GeSb (No. 12)
functional: r2SCAN+rVV10
conduction-band effective mass: 0.30 m0

Gd2Ti2O7 (No. 36)
functional: r2SCAN meta-GGA
conduction-band effective mass: 3.40 m0

SrCa3Si2 (Pmc21)
functional: r2SCAN meta-GGA
conduction-band effective mass: 0.28 m0

FeHfBr6 (C2/c)
functional: r2SCAN+U+rVV10
conduction-band effective mass: 6.40 m0